First-principles data

When an O atom (bonded to 2 In and 1 Ga at 1.80 to 2.14 Å) in amorphous In-Ga oxide (In:Ga = 1:5) (defect-free, quenched sample 5) is calculated with HSE06 on r²SCAN geometries (remark: such values missed their lab check; a learned potential made the glass), the ¹⁷O QCC (C_Q) is 5.49 MHz.

When an O atom (bonded to 3 Ga; 2.37 Å from the defect) at an O vacancy (charge 0; the missing O was bonded to 3 Ga; nearest metals Ga at 1.4 Å, Ga at 1.6 Å, Ga at 2.3 Å, In at 3.2 Å and In at 3.7 Å) in amorphous In-Ga oxide (In:Ga = 1:2) is calculated with LAK on r²SCAN geometries (remark: such values missed their lab check; a learned potential made the glass; includes a lasting rearrangement of the glass), the ¹⁷O QCC (C_Q) is 5.12 MHz.

We ran HSE06 on r²SCAN geometries on an O atom (bonded to 2 In and 1 Ga; 2.93 Å from the defect) at an O vacancy holding one H (charge +1; as H on metal; the missing O was bonded to 2 In and 1 Ga; nearest metals Ga at 1.8 Å, In at 2.1 Å, In at 2.6 Å, In at 3.2 Å and In at 3.7 Å) in amorphous phase of In-Ga-Zn-O with 3:1:1 cation stoichiometry (remark: such values missed their lab check; a learned potential made the glass) and found that its ¹⁷O QCC (C_Q) is 6.13 MHz.

When an O atom (neighbours Ga at 1.85 Å (which has 4 O), Zn at 1.93 Å (4 O), Zn at 2.08 Å (4 O); 2.67 Å from the defect) at interstitial H (charge -1; as H on metal; nearest metals Zn at 1.6 Å, Zn at 1.7 Å, Zn at 2.8 Å, Zn at 3.1 Å and Zn at 3.2 Å) in amorphous oxide of Ga and Zn in the atomic ratio 1:5 is calculated with HSE06 on r²SCAN geometries (remark: such values missed their lab check; a learned potential made the glass; usually not the lowest form at this charge; includes a lasting rearrangement of the glass), the ¹⁷O QCC (C_Q) is 5.49 MHz and the EFG tensor asymmetry is 0.75.

When an O atom (bonded to 2 In and 1 Ga; 2.74 Å from the defect) at an O vacancy holding two H (charge 0; as two H on metals; the missing O was bonded to 3 In and 1 Zn; nearest metals In at 2.0 Å, Zn at 2.1 Å, In at 2.2 Å, In at 2.3 Å and Zn at 3.6 Å) in amorphous In-Ga-Zn oxide (In:Ga:Zn = 2:1:2) is calculated with LAK on r²SCAN geometries (remark: such values missed their lab check; a learned potential made the glass), the ¹⁷O QCC (C_Q) is 3.16 MHz.

When an O atom (bonded to 4 Zn at 1.90 to 1.99 Å) in amorphous Ga-Zn oxide (Ga:Zn = 1:1) (defect-free, quenched sample 6) is calculated with HSE06 on r²SCAN geometries (remark: such values missed their lab check; a learned potential made the glass), the ¹⁷O QCC (C_Q) is -2.33 MHz.

We ran LAK on r²SCAN geometries on an O atom (bonded to 3 In and 1 Zn; 2.68 Å from the defect) at interstitial H (charge +1; as a hydroxyl; nearest metals Ga at 2.5 Å, In at 2.5 Å, Ga at 2.8 Å, Zn at 2.9 Å and In at 2.9 Å) in amorphous phase of In-Ga-Zn-O with 2:1:3 cation stoichiometry (remark: such values missed their lab check; a learned potential made the glass) and found that its ¹⁷O QCC (C_Q) is 2.10 MHz.

We ran LAK on r²SCAN geometries on an O atom (bonded to 2 In, 1 Ga and 1 Zn; 3.89 Å from the defect) at an O vacancy holding one H (charge -1; as H on metal; the missing O was bonded to 2 In and 1 Zn; nearest metals In at 1.8 Å, In at 1.9 Å, Zn at 2.2 Å, Ga at 2.8 Å and Ga at 3.0 Å) in amorphous InGaZnO4 (remark: such values missed their lab check; a learned potential made the glass; the structure isn't a minimum in HSE06; it may ionize in a larger cell; metals trap two of the electrons, and in HSE06 such forms are almost never as stable as charge +1) and found that its ¹⁷O QCC (C_Q) is -2.71 MHz.

We ran LAK on r²SCAN geometries on an O atom (bonded to 1 In and 3 Zn; 3.23 Å from the defect) at interstitial H (charge +1; as a hydroxyl; nearest metals Zn at 2.4 Å, In at 2.7 Å, In at 2.8 Å, In at 3.0 Å and In at 3.5 Å) in amorphous oxide of In and Zn in the atomic ratio 5:1 (remark: such values missed their lab check; a learned potential made the glass) and found that its ¹⁷O QCC (C_Q) is -2.01 MHz.

We ran LAK on r²SCAN geometries on an O atom (bonded to 1 Ga and 3 Zn; 3.49 Å from the defect) at an O vacancy (charge +2; the missing O was bonded to 2 Ga and 1 Zn; nearest metals Zn at 2.8 Å, Ga at 2.9 Å, Ga at 3.0 Å, Zn at 3.0 Å and Ga at 3.3 Å) in amorphous oxide of Ga and Zn in the atomic ratio 1:2 (remark: such values missed their lab check; a learned potential made the glass; includes a lasting rearrangement of the glass) and found that its ¹⁷O QCC (C_Q) is 2.06 MHz.

We ran DFT (r2SCAN) on an O atom (bonded to 2 Ga and 1 Zn; 2.86 Å from the defect) at an O vacancy holding two H (charge 0; as two H on metals; the missing O was bonded to 3 Ga; nearest metals Ga at 1.8 Å, Ga at 2.1 Å, Ga at 2.2 Å, Zn at 3.4 Å and Ga at 3.5 Å) in amorphous oxide of Ga and Zn in the atomic ratio 2:1 (remark: such values missed their lab check; a learned potential made the glass) and found that its ¹⁷O QCC (C_Q) is 5.76 MHz and its EFG tensor asymmetry is 0.81.

We ran LAK on r²SCAN geometries on an O atom (bonded to 3 In and 1 Ga; 3.14 Å from the defect) at interstitial H (charge +1; as a hydroxyl; nearest metals Zn at 2.3 Å, In at 2.4 Å, In at 2.6 Å, In at 2.7 Å and In at 3.5 Å) in amorphous phase of In-Ga-Zn-O with 3:2:1 cation stoichiometry (remark: such values missed their lab check; a learned potential made the glass) and found that its ¹⁷O QCC (C_Q) is -2.79 MHz.

When an O atom (bonded to 1 In and 3 Zn; 3.22 Å from the defect) at interstitial H (charge -1; as H on metal; nearest metals Zn at 1.6 Å, Zn at 1.7 Å, In at 2.8 Å, Zn at 2.8 Å and Zn at 3.3 Å) in amorphous In-Zn oxide (In:Zn = 1:2) is calculated with DFT (r2SCAN) (remark: such values missed their lab check; a learned potential made the glass; usually not the lowest form at this charge), the ¹⁷O QCC (C_Q) is 2.80 MHz and the EFG tensor asymmetry is 0.83.

We ran LAK on r²SCAN geometries on an O atom (bonded to 1 In and 3 Zn; 2.64 Å from the defect) at two interstitial H from a split H2 (charge 0; as one H on metal and a hydroxyl; the metals nearest to either H are Zn at 1.7 Å, In at 2.1 Å, In at 2.6 Å, In at 2.8 Å and In at 2.9 Å) in amorphous In-Zn oxide (In:Zn = 2:1) (remark: such values missed their lab check; a learned potential made the glass) and found that its ¹⁷O QCC (C_Q) is -1.35 MHz.

When an O atom (bonded to 4 In; 2.81 Å from the defect) at interstitial H (charge -1; as a hydroxyl; nearest metals In at 2.5 Å, In at 2.6 Å, In at 2.8 Å, In at 2.8 Å and In at 3.0 Å) in glassy In2O3 is calculated with DFT (r2SCAN) (remark: such values missed their lab check; a learned potential made the glass; it may ionize in a larger cell; metals trap two of the electrons, and in HSE06 such forms are almost never as stable as charge +1; includes a lasting rearrangement of the glass), the ¹⁷O QCC (C_Q) is 1.52 MHz and the EFG tensor asymmetry is 0.89.

When an O atom (bonded to 1 In and 3 Zn; to 1 In and 4 Zn without the defect; 3.05 Å from the defect) at interstitial H (charge -1; as H on metal; nearest metals Zn at 1.6 Å, Zn at 1.8 Å, Zn at 2.2 Å, Zn at 3.3 Å and Zn at 3.3 Å) in amorphous oxide of In and Zn in the atomic ratio 1:5 is calculated with DFT (r2SCAN) (remark: such values missed their lab check; a learned potential made the glass; usually not the lowest form at this charge; includes a lasting rearrangement of the glass; the sign means little, as η is near 1), the ¹⁷O QCC (C_Q) is 1.65 MHz and the EFG tensor asymmetry is 0.95.

When an O atom (bonded to 3 Ga; 3.02 Å from the defect) (the lower in coupling of 2 such) at an O vacancy with one H 2.0 Å away (charge -1; as H on metal; the missing O was bonded to 3 Ga; the metals nearest to the vacant site are Ga at 1.2 Å, Ga at 1.5 Å, Ga at 2.9 Å, Ga at 3.3 Å and Ga at 3.5 Å) in amorphous oxide of Ga and Zn in the atomic ratio 5:1 is calculated with LAK on r²SCAN geometries (remark: such values missed their lab check; a learned potential made the glass; metals trap two of the electrons; includes a lasting rearrangement of the glass), the ¹⁷O QCC (C_Q) is 5.17 MHz.

When an O atom (neighbours Ga at 1.81 Å (which has 4 O), Zn at 1.83 Å (3 O), Zn at 1.96 Å (4 O); 2.87 Å from the defect) at an O vacancy (charge +2; the missing O was bonded to 1 In, 1 Ga and 1 Zn; nearest metals Zn at 2.4 Å, Ga at 2.8 Å, In at 2.9 Å, Ga at 3.1 Å and Ga at 3.2 Å) in amorphous phase of In-Ga-Zn-O with 1:2:1 cation stoichiometry is calculated with HSE06 on r²SCAN geometries (remark: such values missed their lab check; a learned potential made the glass), the ¹⁷O QCC (C_Q) is 5.73 MHz and the EFG tensor asymmetry is 0.31.

We ran DFT (r2SCAN) on an O atom (bonded to 2 In and 1 Ga; 3.26 Å from the defect) at an O vacancy with one H 5.5 Å away (charge +1; as H on metal; the missing O was bonded to 1 In and 2 Ga; the metals nearest to the vacant site are Ga at 1.8 Å, Ga at 2.1 Å, In at 2.3 Å, Ga at 2.8 Å and Ga at 3.3 Å) in amorphous phase of In-Ga-Zn-O with 2:3:1 cation stoichiometry (remark: such values missed their lab check; a learned potential made the glass) and found that its ¹⁷O QCC (C_Q) is 5.57 MHz and its EFG tensor asymmetry is 0.12.

When an O atom (bonded to 2 In and 1 Ga; 3.42 Å from the defect) at interstitial H (charge -1; as a hydroxyl; nearest metals Ga at 2.4 Å, In at 2.5 Å, In at 2.7 Å, In at 2.9 Å and In at 3.0 Å) in amorphous oxide of In and Ga in the atomic ratio 2:1 is calculated with LAK on r²SCAN geometries (remark: such values missed their lab check; a learned potential made the glass; the structure isn't a minimum in HSE06; it may ionize in a larger cell; metals trap two of the electrons, and in HSE06 such forms are almost never as stable as charge +1), the ¹⁷O QCC (C_Q) is 4.48 MHz.

We ran HSE06 on r²SCAN geometries on an O atom (bonded to 1 In, 2 Ga and 1 Zn; 2.75 Å from the defect) at an O vacancy holding two H (charge +2; as one H on metal and a hydroxyl; the missing O was bonded to 3 Ga and 1 Zn; nearest metals Ga at 1.8 Å, Ga at 2.0 Å, Ga at 2.4 Å, Zn at 2.7 Å and Ga at 3.5 Å) in amorphous In-Ga-Zn oxide (In:Ga:Zn = 1:4:1) (remark: such values missed their lab check; a learned potential made the glass) and found that its ¹⁷O QCC (C_Q) is -2.69 MHz.

When an O atom (bonded to 3 Ga; 3.28 Å from the defect) at interstitial H (charge -1; as a hydroxyl; nearest metals Ga at 2.3 Å, Ga at 2.5 Å, In at 2.6 Å, Ga at 2.6 Å and In at 2.9 Å) in amorphous oxide of In and Ga in the atomic ratio 1:1 is calculated with LAK on r²SCAN geometries (remark: such values missed their lab check; a learned potential made the glass; metals trap two of the electrons, and in HSE06 such forms are almost never as stable as charge +1; includes a lasting rearrangement of the glass), the ¹⁷O QCC (C_Q) is 5.07 MHz.

When an O atom (bonded to 4 Zn; to 3 Zn without the defect; 2.59 Å from the defect) at interstitial H (charge -1; as H on metal; nearest metals Zn at 1.7 Å, Zn at 1.9 Å, Zn at 2.0 Å, Zn at 3.1 Å and Zn at 3.4 Å) in amorphous phase of In-Ga-Zn-O with 1:3:6 cation stoichiometry is calculated with LAK on r²SCAN geometries (remark: such values missed their lab check; a learned potential made the glass; usually not the lowest form at this charge; includes a lasting rearrangement of the glass; the sign means little, as η is near 1), the ¹⁷O QCC (C_Q) is -2.85 MHz.

We ran DFT (r2SCAN) on an O atom (bonded to 3 In and 1 Ga at 1.88 to 2.47 Å) in amorphous phase of In-Ga-Zn-O with 4:1:1 cation stoichiometry (melt-quench model no. 5, without defects) (remark: such values missed their lab check; a learned potential made the glass) and found that its ¹⁷O QCC (C_Q) is 2.52 MHz and its EFG tensor asymmetry is 0.42.

When an O atom (bonded to 2 In and 2 Ga; 2.44 Å from the defect) at an O vacancy holding two H (charge 0; as two H on metals; the missing O was bonded to 3 In and 1 Ga; nearest metals In at 2.1 Å, Ga at 2.2 Å, In at 2.3 Å, In at 2.4 Å and In at 3.3 Å) in amorphous oxide of In and Ga in the atomic ratio 3:1 is calculated with HSE06 on r²SCAN geometries (remark: such values missed their lab check; a learned potential made the glass), the ¹⁷O QCC (C_Q) is 3.41 MHz.

When an O atom (bonded to 4 Zn at 1.91 to 2.02 Å) in amorphous oxide of In and Zn in the atomic ratio 1:3 (melt-quench model no. 5, without defects) is calculated with HSE06 on r²SCAN geometries (remark: such values missed their lab check; a learned potential made the glass), the ¹⁷O QCC (C_Q) is -1.84 MHz.

We ran DFT (r2SCAN) on an O atom (bonded to 2 In and 2 Zn at 1.92 to 2.16 Å) in amorphous In-Ga-Zn oxide (In:Ga:Zn = 5:1:6) (defect-free, quenched sample 7) (remark: such values missed their lab check; a learned potential made the glass) and found that its ¹⁷O QCC (C_Q) is 2.46 MHz and its EFG tensor asymmetry is 0.35.